* H-passivated Si0.5Ge0.5(001)-2×1, except at the reaction site, pseudomorphic to Si with −2.0% in-plane strain, reaction Si2H6(g) → SiH3* + SiH3* (dissociative adsorption; SiH3 goes to the Si atom and SiH3 to the Ge atom) at the two atoms of one dimer (bare Si and bare Ge), 2.36 nm² supercell: r2SCAN+rVV10 (remark: not checked against measurements; one random arrangement of the alloy) pre-reaction adsorption energy, negative when bound -0.55 eV, energy of the product relative to the separated reactants -2.37 eV
* otherwise H-passivated Si(110) surface, reaction GeH3Cl(g) → GeH3* + Cl* (dissociative adsorption) at two bonded surface atoms (bare Si and bare Si), 1.25 nm² supercell: HSE06-D3(BJ)//r2SCAN+rVV10 with a ωB97M-V cluster correction (remark: not checked against measurements) pre-reaction adsorption energy, negative when bound -0.64 eV, energy of the product relative to the separated reactants -2.88 eV
* clean Si(001)-2×1, with one C atom just under the site, reaction BH3(g) → BH2* + H* (dissociative adsorption) at the two atoms of one dimer (bare Si and bare Si), 2.36 nm² cell: rev-vdW-DF2//r2SCAN+rVV10 (remark: not checked against measurements) pre-reaction adsorption energy, negative when bound -2.17 eV, energy of the product relative to the separated reactants -2.08 eV
* hydroxylated α-quartz SiO2(0001) with 9.7 geminal silanols per nm², etch step (*O)SiF3 + HF(g) → *OH + SiF4(g) (HF breaking the last Si-O back bond, with a neighbouring group of the surface as the proton's relay; once the site has reacted with 1 HF), 1.44 nm² supercell: HSE06-D3(BJ)//r2SCAN+rVV10 (remark: not checked against measurements) binding energy of the reactant on the surface before reaction (negative if bound) -0.56 eV, net reaction energy including product desorption, relative to the separated reactants -0.24 eV, energy of the adsorbed product state with respect to the separated reactants -0.59 eV, E_des(product) 0.35 eV
* bare InP(001)(2×4) mixed-dimer surface, reaction CBr4(g) → CBr3* + Br* (dissociative adsorption; CBr3 goes to the In atom and Br to the P atom) at the two atoms of one dimer (bare In and bare P), 2.77 nm² supercell: r2SCAN+rVV10 (remark: not checked against measurements) pre-reaction adsorption energy, negative when bound -0.76 eV, energy of the product relative to the separated reactants -1.39 eV, reaction energy relative to the separated reactants, product at the best site found -2.77 eV
* amorphous HfF4, ligand transfer F* + HCl → Cl* + HF, which hands Cl to a top Hf atom (originally bonded to 6 F), 1.39 nm² supercell: r2SCAN+rVV10 (remark: not checked against measurements; one site of one small amorphous model) binding energy of the reactant on the surface before reaction (negative if bound) -0.58 eV, net reaction energy including product desorption, relative to the separated reactants 0.19 eV, energy of the adsorbed product state with respect to the separated reactants -0.46 eV, E_des(product) 0.64 eV
* bare Ge(001)-2×1 surface, reaction NH3(g) → NH2* + H* (dissociative adsorption) at the two atoms of one dimer (bare Ge and bare Ge), 2.56 nm² supercell: rev-vdW-DF2//r2SCAN+rVV10 (remark: not checked against measurements) pre-reaction adsorption energy, negative when bound -0.98 eV, energy of the product relative to the separated reactants -0.63 eV
* β-Si3N4(0001) (NH2: 6.0 nm⁻², NH: 6.0 nm⁻²), etch step (*N)2(*NH)Si(OH) + HF(g) → (*N)2SiF(OH)···*NH2 (HF adding across the Si-N back bond (to *NH)), cell area 1.50 nm²: HSE06-D3(BJ)//r2SCAN+rVV10 (remark: not checked against measurements) initial-state adsorption energy Ead (negative for binding) -0.67 eV, E(product) − E(separated reactants) 0.53 eV